Formula; System; Theory; Remark; Base-10 logarithm of the forward reaction rate constant in s⁻¹ at 200 °C; Base-10 logarithm of the forward reaction rate constant in s⁻¹ at 300 °C; Base-10 logarithm of the forward reaction rate constant in s⁻¹ at 400 °C
elementary step NH3* → NH2* + H* on C-covered Mo(321) with 9.0 preadsorbed C atoms per nm²; periodic surface cell of 1.11 square nanometres; harmonic transition-state theory on optB88-vdW//rev-vdW-DF2; "the same calculation in rev-vdW-DF2 missed its lab check on clean surfaces' barriers; the surface itself rearranges; the search may have missed a lower arrangement of the layer; may include a further rebuilding of the surface"; 3.3; 4.8; 5.9